DFT results

| Formula | System | Method | Remark | Bader charge of the attacked Ca [e] | Bader charge of the leaving O [e] | Bader charge of the molecule's attacking H [e] | Bader charge of the transferred H [e] |
|---|---|---|---|---|---|---|---|
| CaMgSi2O6 with an amorphous structure | reaction Ca-O + H2 → Ca-H + H-O of one molecule with one Ca-O bond, at one 2.47 Å bond picked as typical, with the attacked Ca bonded to 5 O, and the leaving O to 1 Si, 2 Mg and 1 Ca at angles of 92°, 97° and 117° to the bond, at the transition state | r2SCAN+rVV10 | a learned potential made the glass; other bonds change too | 1.60 | -1.49 | -0.68 | 0.64 |